Simulation summary

According to r²SCAN, Bi6Ti3RuO18 (P1) has a theoretical energy gap of 0.0 eV.
According to r²SCAN, MgZr3Co2 (P4/mmm) has a mean atoms-in-molecules (AIM) basin volume for Mg of 8.9 Å^3, a mean atoms-in-molecules (AIM) basin volume for Zr of 20.7 Å^3 and a mean atoms-in-molecules (AIM) basin volume for Co of 19.9 Å^3.
According to r2SCAN+rVV10, C6H14N8NiO2 (P21/c) has a Ni-site Vzz of -9.49 ×10²¹ V/m², an electric field gradient asymmetry η at the nickel nucleus of 0.98, a magnitude of the Ni quadrupole coupling constant of 37.2 MHz, a highest zero-field quadrupole resonance frequency of the Ni nuclei of 21.4 MHz, an O-site Vzz of -20.9 ×10²¹ V/m² and an electric field gradient asymmetry η at the oxygen nucleus of 0.71.
At the r²SCAN level, Ca2Ni2In (Cmmm) shows a NN Ni–Ni separation of 2.33 Å, a distance between the nearest nickel and indium atoms of 2.70 Å and a distance between the nearest calcium and nickel atoms of 2.96 Å.
At the r2SCAN+U level, Bi4CoAl7O18 (P2) shows an electron effective mass at 15° from [101] of 1.0 m_e, an electron m* (∥ b) of 1.3 m_e and an electron effective mass at 12° from [10−1] of 2.1 m_e.
According to r²SCAN, TiFeRhSn (F-43m) has a largest magnetic moment from the spin density integrated over an atomic sphere of 2.20 Bohr magnetons.
According to r²SCAN, strontium stannate (C2/m) has an energy separation between the two highest valence bands of 0.16 eV.
At the r²SCAN level, AgZnGa (P3m1) shows an E_f of 0.0 eV atom⁻¹.